{"compound": "MgScPt", "space_group": "No. 107", "method": "DFT-PBEsol", "bulk modulus [GPa]": 87}
{"compound": "Rb₂KAt₃", "space_group": "No. 164", "method": "DFT-HSE06", "calculated bandgap [eV]": 3.88}
{"compound": "TaW₂", "space_group": "No. 67", "method": "HSE03+SOC", "electronic DOS in a window of about ±0.2 eV centered on the Fermi energy [states/eV per atom]": 0.492}
{"compound": "Sc₂IrGa", "space_group": "No. 225", "method": "DFT-r2SCAN", "average volume per atom [Å^3/atom]": 17.6}
{"compound": "TlVOBr₃Cl", "space_group": "No. 1", "method": "rVV10", "remark": "doubtful", "average electron effective mass [m₀]": 1.10}
{"compound": "ZrPdCu₄", "space_group": "No. 216", "method": "DFT-r2SCAN", "D_calc [g/cc]": 9.286, "mean nearest-neighbour distance [Å]": 2.557, "a-axis lattice constant [Å]": 6.862, "average Pd-site bond length (16 nearest neighbors) [Å]": 2.876}
{"compound": "Mg2PdSi2", "space_group": "P4/mbm", "method": "PET-OMAD-S (machine-learned potential)", "second-order elastic constant C44 [GPa]": 21.10, "Poisson's ratio from the Hill-averaged bulk and shear moduli": 0.303, "longitudinal acoustic velocity (polycrystalline average) [km/s]": 5.926, "polycrystalline transverse sound velocity [km/s]": 3.151, "Debye temperature from elastic wave velocities [K]": 411.8}
{"compound": "BTeF", "space_group": "No. 156", "method": "r2SCAN+D3(BJ)", "calculated direct band gap [eV]": 2.887}
{"compound": "Sc₃In₃Ga₂N₈", "space_group": "No. 10", "method": "GAM", "average electronic part of the relative permittivity": 9.467, "n_avg (long-wavelength limit, mean over directions)": 3.077}
{"compound": "BaLaRh₂Ge₂", "space_group": "No. 99", "method": "PET-OMAD-S (machine-learned potential)", "bulk modulus [GPa]": 59}
{"compound": "YZr₂N₃", "space_group": "No. 139", "method": "DFT-HSE06", "remark": "without LO-TO splitting", "ω_max(Γ) [cm⁻¹]": 518}
{"compound": "Zr₄AgAl₃", "space_group": "No. 139", "method": "DFT-HSE06", "calculated bandgap [eV]": 0.00}
{"compound": "Lu₂SnSe", "space_group": "No. 166", "system": "lattice parameters set to La₂SnSe values", "method": "DFT-HSE06", "calculated bandgap [eV]": 0.00}
{"compound": "NiSb₂", "space_group": "No. 58", "method": "HSE03", "calculated bandgap [eV]": 0.00}
{"compound": "Ba₂IrCu", "space_group": "No. 38", "method": "DFT-r2SCAN", "softest optical mode frequency at q = 0 (negative if unstable) [cm⁻¹]": 40.11}
{"compound": "NaCaLaBr₆", "space_group": "No. 143", "system": "(11-20) biaxial strain, ε = -2.25%", "method": "PET-OMat-S (machine-learned potential)", "average volume per atom [Å^3/atom]": 28.3}
{"compound": "KGaGeSe₂S₂", "space_group": "No. 5", "method": "DFT-r2SCAN", "average volume per atom [Å^3/atom]": 27.8}
{"compound": "TaAlRu₃", "space_group": "No. 63", "method": "LDA (VWN)", "electronic DOS in a window of about ±0.2 eV centered on the Fermi energy [states/eV per atom]": 0.662}
{"compound": "WMoS₄", "space_group": "No. 187", "method": "BEEF-vdW", "remark": "without LO-TO splitting", "ω_max(Γ) [cm⁻¹]": 454}
{"compound": "Ca₂ZnAl₃", "space_group": "No. 166", "method": "DFT-PBEsol", "average volume per atom [Å^3/atom]": 20.4}
{"compound": "PdAg", "space_group": "No. 227", "method": "EAM (force field)", "average volume per atom [Å^3/atom]": 15.7}
{"compound": "Ca₃LaFe₄C₄", "space_group": "No. 107", "system": "(100) biaxial strain, ε = -0.5%", "method": "r2SCAN+SOC", "electronic DOS in a window of about ±0.4 eV centered on the Fermi energy [states/eV per atom]": 0.713, "energy difference ΔE with respect to the unstrained lattice [meV atom⁻¹]": 0.478, "mean in-plane stress σ∥ (positive = tensile) [GPa]": -0.923}
{"compound": "TaCu₃", "space_group": "No. 221", "method": "DFT-r2SCAN", "average volume per atom [Å^3/atom]": 13.5}
{"compound": "InCu₂Sb", "space_group": "No. 166", "method": "PET-OMat-S (machine-learned potential)", "average volume per atom [Å^3/atom]": 19.9}